{"compound": "F at the Σ13 symmetric tilt grain boundary of bcc Mo with boundary plane (510) and tilt axis [001]", "system": "substituting for Mo 0.8 Å from the boundary plane, one solute atom per 0.76 nm²", "method": "r2SCAN meta-GGA", "remark": "this method missed its lab check; the solute relaxes over 1 Å off that site", "ΔE_seg (bulk Mo substitutional reference, negative = exothermic segregation) [eV]": -2.91}
{"compound": "Co at the coincidence boundary between Mo (001) and TiN (001)", "system": "substituting on the most compressed Mo site, one solute atom per 0.79 nm², matched at 8:9 surface cells, rotated by 45°, TiN strained by -0.7% and -0.7%", "method": "r2SCAN meta-GGA", "remark": "not checked against measurements; an idealized interface, with no sites tried inside the TiN", "ΔE_seg (bulk Mo substitutional reference, negative = exothermic segregation) [eV]": -0.79}